DFT results

Y2InGa2 (space group No. 127); r2SCAN; B0 74 GPa